[GGA-PBEsol] rhombohedral lithium indium ditelluride (R3m), ε_biax = -1% in the (0001) plane: strain energy per atom = 1.365 meV atom⁻¹, mean in-plane normal stress in the tension-positive convention = -0.620 GPa
[GGA-PBE] trigonal Ge₂SbScTe₅ (P3m1): average electron effective mass = 0.25 m_e
[GGA-PBE] tetragonal Sr₂CuCl₄I₂ (I4/mmm), at 4.5 gigapascals: density of states N(E) averaged over approximately EF ± 0.2 eV = 0.281 states/eV per atom
[LAK] ScIn3O6 (R3): average electron effective mass = 0.29 m_e
[r2SCAN meta-GGA] monoclinic Ta₄VCN₄ (Cm): ΔEf = -1.1 eV atom⁻¹
[SevenNet-l3i5+D3(BJ) (machine-learned potential)] trigonal Pb₂HgI₆ (P3m1): ΔEf = -0.8 eV atom⁻¹
[WC] orthorhombic CoFe (Cmm2), (010)-plane biaxial strain: +4.5%, cell clamped out of plane: Fermi-level density of states = 0.998 states/eV per atom, spin polarization P close to the Fermi level = -69.72 %, maximum atom-resolved spin moment = 2.656 Bohr magnetons; vs experiment: unstrained Fe0.5Co0.5 (B2, Pm-3m): ordered moment 3 μB (for Fe, ordered alloy, approximate value, polarised neutron diffraction)
[HSE06@PBE] trigonal lanthanum lutetium oxide (P3m1), under uniaxial strain of +1.5% in the [11-20] direction (remark: doubtful: the k-points may have missed a band edge, or a crossing of bands): calculated band-gap energy = 6.0 eV; vs experiment: unstrained LaLuO3 (perovskite, Pnma): optical gap 5.6 eV
[DFT-LDA] hexagonal KGeAsCl₂ (P-6m2): cell volume per atom = 27 Å^3/atom
[LAK] tetragonal K₂NaScF₆ (P4/mmm): calculated minimum direct band gap = 5.719 eV
[PET-OMAD-S (machine-learned potential)] orthorhombic Y₂InN₃ (Immm): ΔEf = -1.2 eV atom⁻¹
[GGA-PBEsol] orthorhombic InGaAlAs₃ (Pmm2), under uniaxial strain of +1.5% in the [001] direction: average electron effective mass = 0.03 m_e